{"compound": "hydroxylated monoclinic HfO2(001), with 7.6 bridging OH per nm²", "system": "surface Hf atom (bonded to 6 O, and to N of the adsorbate; 1.1 Å below the adsorbate-free surface's top heavy atom) beside intact adsorbed N2H4, coverage 0.95 per nm²", "method": "HSE06 ΔSCF on r2SCAN+rVV10 geometries", "remark": "its lab check passed, but had no case like this; less sure for a transition metal in a compound", "Hf 4f7/2 binding energy shift relative to the substrate peak [eV]": -0.01}